{"compound": "ordered Sn0.5Ge0.5N", "space_group": "I-42d", "method": "DFT (PBEsol)", "theoretical energy band gap [eV]": 0.0}
{"compound": "beryllium oxide", "space_group": "F-43m", "system": "(001) biaxial strain, ε_∥ = +3%, ε_⊥ = 0", "method": "DFT (r2SCAN)", "theoretical energy band gap [eV]": 7.4, "observed": "unstrained BeO (wurtzite, P63mc): band gap = 10.59 eV"}
{"compound": "SrCo2Sn2", "space_group": "I4/mmm", "method": "hybrid DFT (HSE06)", "theoretical energy band gap [eV]": 0.0}
{"compound": "Mg2HgZn3S6", "space_group": "P3m1", "method": "hybrid DFT (HSE06)", "theoretical energy band gap [eV]": 2.1}
{"compound": "cubic calcium hexafluorozirconate", "system": "+1.6% isotropic strain within the (001) plane", "method": "rMS-RPBEl", "theoretical energy band gap [eV]": 7.1}
{"compound": "ordered Cd0.4Zn0.6S0.4Se0.6", "space_group": "R3m", "system": "+2% isotropic strain within the (11-20) plane", "method": "DSH", "theoretical energy band gap [eV]": 1.8}
{"compound": "ordered Ge0.5SiSn0.5PbC2", "space_group": "P1", "method": "DD-PBE0", "theoretical energy band gap [eV]": 1.0}
{"compound": "TaCu5Al4", "space_group": "P4/mmm", "system": "lattice parameters set to TaRu5Al4 values", "method": "HSEsol", "theoretical energy band gap [eV]": 0.0}